Calculated properties

Q: What does r2SCAN give for Li2AgRhF8 (space group Cmmm, #65)?
A: The max. atomic-sphere spin moment m_s is 0.58 μB.

Q: What does r2SCAN give for YCu2O4 (space group I41/a, #88)?
A: The max. atomic-sphere spin moment m_s is 0.57 μB, the avg. spin splitting (VBM − 1 eV to VBM) is 0.036 eV and the average spin splitting in the lowest 1 eV of unoccupied states is 0.062 eV.

Q: What does r2SCAN give for Ti5CuZn4 (space group Pmma, #51)?
A: The max. atomic-sphere spin moment m_s is 0.90 μB.

Q: What does r2SCAN give for Sc3Mn2RhSi3 (space group Amm2, #38)?
A: The max. atomic-sphere spin moment m_s is 3.51 μB and the energy difference E_non-AM − E_AM between the most stable non-altermagnetic and altermagnetic orders is -35 meV per magnetic atom.

Q: What does r2SCAN give for CeMg12 (space group I4/mmm, #139)?
A: The max. atomic-sphere spin moment m_s is 1.14 μB.

Task: estimate the r2SCAN result for Ce8FeS17 (space group C2/m).
Answer: max. atomic-sphere spin moment m_s 3.59 μB